Computed values

crystal & symmetry & case & method & remark & workfunction [eV] \\
\hline
Ti$_2$Sn & I4/mmm & (001)-oriented surface, t$_{film}$ = 13.5 Å & r2SCAN & - & 3.58 \\
NbSn$_3$S$_8$ & - & neutral tin monovacancy (VSn) (site 2 of 2) in a sheet, 36-atom supercell & SOGGA & - & 6.26 \\
Ca3AuIn3Ge2 & P-62m & (10-10) surface, 19.0 Å film & optB88-vdW & - & 3.34 \\
Nb$_4$W$_3$ & - & (0001) slab, film thickness ~13 Å, {111}-oriented with respect to the parent cubic axes, V in place of the outermost W & HSE06 & doubtful: the result may owe much to the strain of another method's geometry & 4.08 \\
Zr6PtPd & I4/mmm & (100) surface, 7.0 Å film & r2SCAN & - & 3.85 \\
InSn & Pmmn & (001)-oriented surface, t$_{film}$ = 13.4 Å & HISS & - & 4.28 \\
CrTi$_2$Te$_4$ & - & (110) slab, ca. 7 Å thick, in the ordered crystal's own setting, outermost Te sites occupied by Se & PBEsol & - & 4.62 \\
Sc$_2$ZrAl$_6$ & P6/mmm & (10$\bar{1}$0)-oriented surface, t$_{film}$ = 19.9 Å & r2SCAN & - & 4.36 \\